Calculated properties

amorphous SiO2 with 4.1 OH/nm², band of the scissor of CH2 bonded to two C (one mode per cell) at the reacting site before the step O-H* + O-Ru(EtCp)* → (O)2Ru* + EtCpH (earlier: Ru(EtCp)(dmpd) binds at O-H and loses dmpd as Hdmpd; dmpd = 2,4-dimethylpentadienyl), A_cell = 1.5 nm² by rev-vdW-DF2 (remark: such values missed their lab check in r2SCAN+rVV10; one small patch, and a learned potential made the glass) -> harmonic wavenumber 1419 cm-1